{"compound": "CrCuTe4", "space_group": "P2/m, #10", "system": "biaxially strained by +3% in the (100) plane, cell otherwise fixed", "method": "HSE06 hybrid DFT", "calculated bandgap energy [eV]": 0.0}
{"compound": "Mg3Hf2TiIr3Al3", "space_group": "Imm2", "system": "-0.75% biaxial strain in the (001) plane", "method": "DFT-LDA", "calculated bandgap energy [eV]": 1.0}
{"compound": "dehydroxylated pyrophyllite (Al2Si4O11)", "system": "-1.5% strain applied along the [010] axis", "method": "r2SCAN+D3(BJ)", "calculated bandgap energy [eV]": 5.0}
{"compound": "ScPtNi2", "space_group": "P4/mmm, #123", "system": "P = 10 GPa", "method": "HSE12", "calculated bandgap energy [eV]": 0.0}
{"compound": "InSb3Se4Te2", "space_group": "R3m, #160", "method": "MVS", "calculated bandgap energy [eV]": 0.7}
{"compound": "Ta2CrMn2V", "space_group": "C2/m, #12", "method": "r2SCAN+rVV10", "remark": "doubtful", "calculated bandgap energy [eV]": 0.0}
{"compound": "CaTiSnO5", "space_group": "C2/c", "method": "HSE06 hybrid DFT", "calculated bandgap energy [eV]": 3.9}
{"compound": "CGe2Si5", "space_group": "P3m1, #156", "system": "[11-20], [1-100] shear strain component = +2.25%", "method": "r2SCAN meta-GGA", "calculated bandgap energy [eV]": 0.0}
{"compound": "MgCd2HgSe4", "space_group": "P3m1, #156", "system": "cell parameters taken from MgCd2HgS4", "method": "HISS+SOC", "calculated bandgap energy [eV]": 1.7}
{"compound": "MgSiSe3", "space_group": "R-3", "method": "r2SCAN+D3(BJ)", "calculated bandgap energy [eV]": 1.1}
{"compound": "TaVO5", "space_group": "P-1", "method": "HSE06 hybrid DFT", "calculated bandgap energy [eV]": 3.3}
{"compound": "Sc3In3GaN7", "space_group": "R3m, #160", "system": "-1% (0001) biaxial strain", "method": "r2SCAN+D3(BJ)-ATM", "calculated bandgap energy [eV]": 1.0}
{"compound": "MgHg2S3", "space_group": "Cc, #9", "system": "+3.6% strain applied along the [010] axis", "method": "GGA-PBEsol", "calculated bandgap energy [eV]": 0.5}
{"compound": "KAlSe2", "space_group": "C2, #5", "method": "PBE0", "calculated bandgap energy [eV]": 4.4}
{"compound": "TiWRu2", "space_group": "Cmcm, #63", "method": "DFT-LDA", "calculated bandgap energy [eV]": 0.0}
{"compound": "CuPdAs", "space_group": "P4/nmm, #129", "system": "cell parameters taken from RhPdAs", "method": "HSE06 hybrid DFT", "calculated bandgap energy [eV]": 0.0}
{"compound": "AcHgO6I", "space_group": "P312, #149", "system": "+3% (0001) biaxial strain", "method": "HSE06 hybrid DFT", "calculated bandgap energy [eV]": 2.8}
{"compound": "BaPt2As", "space_group": "I-42d", "system": "at 1.5 GPa", "method": "LAK", "calculated bandgap energy [eV]": 0.0}
{"compound": "Zr3PtSe8", "space_group": "P-3m1, #164", "system": "P = 6 GPa", "method": "r2SCAN+rVV10", "calculated bandgap energy [eV]": 0.0}
{"compound": "Mg3Cd4S5Se2", "space_group": "R3m", "system": "on the lattice of Mg3Zn4S5Se2", "method": "HSE06 hybrid DFT", "calculated bandgap energy [eV]": 2.9}
{"compound": "ScGe", "space_group": "Cmcm", "system": "+1.6% biaxial strain in the (001) plane", "method": "DFT-LDA", "calculated bandgap energy [eV]": 0.0}
{"compound": "BaCaO2", "space_group": "P4/mmm, #123", "method": "GW (G0W0 from r2SCAN)", "calculated bandgap energy [eV]": 3.9}
{"compound": "ReAlSi", "space_group": "I4mm, #107", "method": "r2SCAN meta-GGA", "calculated bandgap energy [eV]": 0.4}
{"compound": "RbKAgNbO4", "space_group": "I-4, #82", "method": "sX-LDA", "calculated bandgap energy [eV]": 3.8}